Computed values

crystal, space group, case, functional, remark, result
Sn2VTaS6TeSe, #156, -, r²SCAN, -, density of states within about 0.4 eV of the Fermi energy 0.327 states/eV per atom; spin polarisation of the electronic states near the Fermi level 35.46 %; maximum spin magnetic moment on a single atom 1.409 μB
ScVC2, R-3m, "(11-20) surface, 7.7 Å film", PBE, -, E_surf 2.51 J/m²
hafnium monocarbide, #139, "substitutional sulfur on the carbon site, under +0.5% of biaxial strain in the (001) plane, 1 in 16", PBEsol, -, "cell length a 3.272 angstrom; length of lattice vector c 4.645 angstrom; ⟨dNN⟩ (dopant site, 6-fold coordination) 2.440 angstrom; change in average atomic volume 1.063 %"
luzonite-type Ga3InP4, #215, -, GW (G₀W₀@PBE), -, theoretical E_gap 1.95 eV
In6As5Sb, #156, "neutral indium vacancy (site 1 of 6), 36-atom cell", PBEsol, "doubtful: the moment doesn't fit the electron count, so bands are partly filled on this k-mesh", total spin magnetic moment of the cell 0.556 μB; maximum spin magnetic moment on a single atom 0.084 μB
Ti2ZnSn, Pmmm, "(110) surface, 4.7 Å film", PBEsol, -, mean nearest-neighbor separation 2.714 angstrom; vertical distance between the film's topmost and bottommost nuclei 3.514 angstrom; closest atom–atom distance 2.660 angstrom
rutile vanadium dioxide(100) surface, #136, 9.1 Å film, CHGNet 0.3.0 (machine-learned potential), -, E_surf 0.48 J/m²
Hf3ZrO8, Pmm2, "Cl substituting for O (site 6 of 6), 1 in 16", PBEsol, -, theoretical largest energy gap near the Fermi level 3.569 eV; theoretical highest occupied to lowest unoccupied eigenvalue gap 0.000 eV
Bi2Sb2Se3TeS2, #8, -, PBE+D3(BJ), doubtful: the gap is so narrow that the bands may be inverted, harmonic mean of the directional hole effective masses 0.312 m_e
monoclinic molybdenum ditelluride, -, "neutral interstitial helium, 24-atom cell, from the pure elements", r2SCAN+D3(BJ), -, E_f 0.68 eV
chalcopyrite AgInSe2, I-42d, "(110) surface, 6.6 Å film", LDA, -, E_surf 0.45 J/m²
NiSi2, Fm-3m, "(110) surface, 5.8 Å film", r²SCAN, -, E_surf 1.42 J/m²
PtRb2C2(11-20) surface, #164, 5.5 Å film, r²SCAN, -, E_surf 0.27 J/m²
Hg2STe, P3m1, "Cd substituting for Hg (next to 1 S and 3 Te), 1 in 18", PBEsol, -, "cell length a 4.379 angstrom; length of lattice vector c 7.211 angstrom; ⟨dNN⟩ (dopant site, 4-fold coordination) 2.704 angstrom; change in average atomic volume -0.103 %"
InScN2, #166, "neutral scandium-on-indium antisite defect, 32-atom cell, from the pure elements", LDA, doubtful: it includes the strain energy of another functional's geometry, E_f -4.33 eV
Zn2SeS, #115, -, PBE, -, static dielectric constant 10.1